Simulation summary

According to r²SCAN+rVV10, cluster of 5 Co atoms on Pt(111) (lowest form found, unreacted with the surface) (remark: this method missed its lab check; the program warned about an electronic state) has an average energy per atom needed to remove all atoms of the cluster from the surface to vacuum as free atoms of 4.40 eV and a splitting energy into 3-atom + 2-atom adsorbed clusters of 0.67 eV.
At the GGA-PBEsol level, cluster of 4 Pt atoms on W(110) (lowest form found, unreacted with the surface) (remark: the same calculation in r2SCAN+rVV10 missed its lab check; the program warned about an electronic state) shows an average energy per atom needed to remove all atoms of the cluster from the surface to vacuum as free atoms of 7.26 eV.
At the r²SCAN+rVV10 level, 3-atom Co cluster on H-passivated Si(111) with one H per surface Si atom (lowest form found, including any reaction with the surface) (remark: this method missed its lab check; it reacts with the surface, and a lower structure may well be missing) shows an average energy per atom needed to remove all atoms of the cluster from the surface to vacuum as free atoms of 3.54 eV.
At the rev-vdW-DF2 level, Ni_6 cluster on the clean GaN(101̄0) surface (lowest form found, unreacted with the surface) (remark: the same calculation in r2SCAN+rVV10 missed its lab check; the program warned about an electronic state; the flat form isn't level) shows an average energy per atom needed to remove all atoms of the cluster from the surface to vacuum as free atoms of 3.82 eV.